Task: estimate the r²SCAN result for Al₄AuY₂Zn₃ in P4̄m2 (remark: metallic, and in good metals electrons carry most of the heat).
Answer: B/G 1.94, longitudinal wave velocity 5.02 km/s, transverse speed of sound 2.78 km/s, mean sound velocity vm 3.09 km/s, θD 348 K and theoretical minimum κL 0.84 W m⁻¹ K⁻¹

Task: estimate the r²SCAN result for CuIn₄Pd₁₅ in P4/mmm.
Answer: ρλ product along the least favorable axis 20.9 ×10⁻¹⁶ Ω m²